Calculated properties

Compound, Symmetry, System, Functional, Remark, Result
Pd5Ge4, R-3, -, r2SCAN, -, enthalpy of formation -0.34 eV per atom
Cu2 Hg2 Zn1, #139, -, r2SCAN, -, density ρ 12.28 g/cm3; energy above the convex hull of competing phases 139 meV/atom; DOS(E_F) 0.24 per eV per atom
ordered LiSr1.5Ca0.5YMg5N6, #156, -, r2SCAN, -, energy above the convex hull of competing phases 19 meV/atom
Al3AsS3, Pc, -, derived from a search for surface states (r2SCAN+rVV10), -, surface-to-bulk band gap ratio (semilocal DFT) 94 %
(110)-oriented As2 Ba1 Sn1 surface, #140, -, r2SCAN, -, IP 2.26 eV
O5 Sc2 Sr2, #12, H_i, "derived from the study of a defect (r2SCAN, against HSE06's band edges), and from the study of self-trapping (r2SCAN, with the carrier's self-interaction removed)", -, energy to replace an electron hole with H⁺ -0.99 eV
Hg3ZnSe4, I-42m, -, HSE06, -, net spin moment 0.00 μB/atom
Nb3 O22 S4 V1, #2, -, r2SCAN+rVV10, -, rigidity modulus 19 GPa; elastic modulus (E) 47 GPa
Au1 Bi1 Ca2, #225, -, HSE06, without spin-orbit coupling, calculated electronic band gap 0.00 eV
Sc3 Se2 Si1, #15, -, r2SCAN, -, density ρ 4.33 g/cm3; energy above the convex hull of competing phases -4 meV/atom; cohesion energy 5.18 eV per atom; DOS(E_F) 0.32 per eV per atom
Ni6 Si2 Ti3, #229, -, "a learned potential, on a structure that the potential relaxed and DFT didn't", -, "volume of the MLFF-optimized structure without DFT optimization 12.40 A^3/atom; formation energy from a machine-learning potential on its own relaxed structure without DFT relaxation -0.530 eV per atom; energy relative to competing phases from a machine-learning potential, on a geometry optimized with the potential but not with DFT 104 meV/atom"
LiLaSiO4, Pnma, -, r2SCAN, -, average volume per atom 12.2 A^3/atom
As6 Pd2 Rh1, #61, -, r2SCAN, -, average volume per atom 18.0 A^3/atom
MgCdZn2S4, P-4m2, -, r2SCAN, -, calculated electronic band gap 2.47 eV
(0001)-oriented Cl2 Ge1 Mo2 Te4 surface, #164, -, r2SCAN+rVV10, -, IP 5.16 eV
RaTiO3, R3m, -, r2SCAN+rVV10, -, density ρ 7.83 g/cm3; cohesion energy 6.40 eV per atom